Task: estimate the r2SCAN with the coupling to phonons result for Zr4AlN2 [Cmcm].
Answer: linear specific heat coefficient at the r2SCAN level 8.38 mJ/(mol K²)

Q: What does r2SCAN with the coupling to phonons give for orthorhombic Zr$_3$Co$_3$In [Cmcm, no. 63]?
A: The linear specific heat coefficient at the r2SCAN level is 14.05 mJ/(mol K²).

Task: estimate the r2SCAN with the coupling to phonons result for trigonal Zr$_6$ON [P$\bar{3}$1c, no. 163].
Answer: linear specific heat coefficient at the r2SCAN level 11.52 mJ/(mol K²)

Task: estimate the r2SCAN with the coupling to phonons result for Ti4TaC4 [I4/m].
Answer: linear specific heat coefficient at the r2SCAN level 13.72 mJ/(mol K²)